Simulation summary

Within WC, the (11$\bar{2}$0) surface of SrMgZn$_{2}$Si$_{2}$ (strontium magnesium zinc silicide) (P$\bar{3}$m1, no. 164) (6.3 Å slab) is found to have a N(E) within ~0.2 eV of E$_{F}$ of 0.537 states/eV per atom. Ag substituting for Au in AuNiSb (F-43m) (1 in 8) was studied in r²SCAN, where its energy of substitution equals 0.13 eV. Within PBEsol, a neutral Al vacancy in Ni$_{3}$CuAl$_{4}$ intermetallic (Im$\bar{3}$m, no. 229) (32-atom supercell) is found to have a N(E) within ~0.4 eV of E$_{F}$ of 0.386 states/eV per atom. In the lab, undoped CdSiP2 (chalcopyrite, I-42d) shows a band gap of 2.1 eV (300 K). Within PBEsol+U, Si-site Se in cadmium silicon phosphide (I$\bar{4}$2d, no. 122) (1 out of 8) is found to have a calculated widest band gap in the vicinity of the Fermi level of 0.547 eV and a calculated HOMO-LUMO energy gap ΔE$_{HL}$ of 0.547 eV.